Al3GaN2As2 (space group No. 38)
functional: PBEsol
softest optical mode frequency at q = 0 (negative if unstable): 69.55 cm⁻¹

Rh2O3(II)-type indium sesquioxide, biaxially strained by +3% in the (010) plane
functional: PBE0-1/3
softest optical mode frequency at q = 0 (negative if unstable): 95.87 cm⁻¹

BaCu2Si2N (space group No. 139)
functional: MACE-MPA-0 (machine-learned potential)
softest optical mode frequency at q = 0 (negative if unstable): 85.81 cm⁻¹

MgYCo4 (space group No. 216)
functional: HSE06
remark: doubtful
softest optical mode frequency at q = 0 (negative if unstable): 131.5 cm⁻¹

Pt3Cd (space group No. 221), biaxially strained by +0.8% in the (001) plane
functional: HSE06
softest optical mode frequency at q = 0 (negative if unstable): 110.3 cm⁻¹

Mg2WO5 (space group Cmcm)
functional: PBEsol
remark: doubtful: two programs disagree under PBEsol
softest optical mode frequency at q = 0 (negative if unstable): 20.97 cm⁻¹

Hg4ZnSe2Te3 (space group No. 160), biaxially strained by -1% in the (11-20) plane
functional: r2SCAN
softest optical mode frequency at q = 0 (negative if unstable): 15.46 cm⁻¹

InAl3P4 (space group No. 160)
functional: PBEsol
softest optical mode frequency at q = 0 (negative if unstable): 56.25 cm⁻¹
average lattice thermal conductivity at 300 K: 30.10 W/m·K
phonon thermal conductivity perpendicular to the c-axis at 300 K: 38.56 W/m·K
mean phonon thermal conductivity κph at 300 K, excluding phonon-isotope scattering: 30.16 W/m·K

Ca2PtO4 (space group No. 55)
functional: r2SCAN
softest optical mode frequency at q = 0 (negative if unstable): 97.81 cm⁻¹

In2Ga2AlSb5 (space group No. 160)
functional: PBEsol
softest optical mode frequency at q = 0 (negative if unstable): 26.62 cm⁻¹

In4O5Te (space group No. 12)
functional: MACE-MPA-0 (machine-learned potential)
softest optical mode frequency at q = 0 (negative if unstable): -45.35 cm⁻¹

Sc4CS3 (space group No. 65)
functional: PET-MAD-S 1.6 (machine-learned potential)
softest optical mode frequency at q = 0 (negative if unstable): 167.6 cm⁻¹